{"compound": "Ga₄AlAs₃Sb₂", "space_group": "Imm2", "system": "at a pressure of 1 GPa", "method": "PBEsol", "remark": "doubtful: the gap is so narrow that the bands may be inverted", "CBM effective mass [m_0]": 0.03}
{"compound": "BaZrHf₂O₇", "space_group": "C2", "method": "HSE06", "remark": "doubtful", "CBM effective mass [m_0]": 0.87}
{"compound": "C₁₀H₆Cl₂N₂S₂", "space_group": "P-1", "method": "r2SCAN+D3(BJ)", "CBM effective mass [m_0]": 0.93}
{"compound": "Bi₃NbO₇", "space_group": "C222₁", "method": "HSE06", "CBM effective mass [m_0]": 0.61}
{"compound": "Pb₃ZnSTe₃", "space_group": "R3m", "system": "in the Cd₃ZnSTe₃ lattice", "method": "LDA", "remark": "doubtful: a control may not isolate what it is meant to, or may not be quite as described", "CBM effective mass [m_0]": 0.29}
{"compound": "KSnSb", "space_group": "P6₃mc", "method": "r2SCAN", "CBM effective mass [m_0]": 0.10}
{"compound": "MgTiP2O8", "space_group": "C2/m", "method": "PBEsol", "CBM effective mass [m_0]": 2.39}
{"compound": "carbon dioxide (CO₂)", "space_group": "Pbcn", "system": "at a pressure of 6 GPa", "method": "LDA", "remark": "doubtful: the pseudopotential, basis or grid may have caused an error", "CBM effective mass [m_0]": 2.03}
{"compound": "brookite (titanium dioxide)", "system": "+3.6% [001]/[100] shear strain", "method": "optPBE-vdW", "CBM effective mass [m_0]": 1.37, "lab value": "unstrained TiO2 (anatase, I41/amd): electron mass 1 m_e (smallest effective mass, slightly oxygen-deficient)"}
{"compound": "CuAl₂PS₂", "space_group": "I-4m2", "method": "r2SCAN", "CBM effective mass [m_0]": 0.42}
{"compound": "CuAgAl2S3Te", "space_group": "Pm", "method": "LDA", "remark": "doubtful: the gap is so narrow that the bands may be inverted", "CBM effective mass [m_0]": 0.18}
{"compound": "NaBaHgBi", "space_group": "F-43m", "system": "(111)-plane biaxial strain: +0.5%", "method": "r2SCAN", "CBM effective mass [m_0]": 0.19}
{"compound": "C₁₆H₈Se₃", "space_group": "P2₁2₁2₁", "system": "in the C₁₆H₈S₃ lattice", "method": "r2SCAN+D3(BJ)", "CBM effective mass [m_0]": 2.61}
{"compound": "Mg₄Ge₃Se₅Te₂", "space_group": "R3m", "system": "(0001)-plane biaxial strain: -3%", "method": "mBEEF", "CBM effective mass [m_0]": 0.27}
{"compound": "ScInS₂", "space_group": "P6₃/mmc", "system": "(10-10)-plane biaxial strain: +1%", "method": "HSE06", "remark": "doubtful", "CBM effective mass [m_0]": 0.42}
{"compound": "YGaCl₆", "space_group": "R-3", "method": "r2SCAN", "CBM effective mass [m_0]": 0.94}
{"compound": "ordered Mg₀.₁₂₅Zn₀.₈₇₅O", "space_group": "Cm", "system": "(100)-plane biaxial strain: -0.8%", "method": "PBEsol", "CBM effective mass [m_0]": 0.17}
{"compound": "ZnHfO₃", "space_group": "R-3", "method": "r2SCAN", "CBM effective mass [m_0]": 0.42}
{"compound": "YGaO₃", "space_group": "R3c", "method": "PBEsol", "CBM effective mass [m_0]": 0.45}
{"compound": "Tl₂Li₂SeTe", "space_group": "P4mm", "method": "r2SCAN", "CBM effective mass [m_0]": 0.24}
{"compound": "C₁₄H₈N₂Se₃", "space_group": "Pca2₁", "system": "at a pressure of 8 GPa", "method": "HSE06+D3", "CBM effective mass [m_0]": 1.67}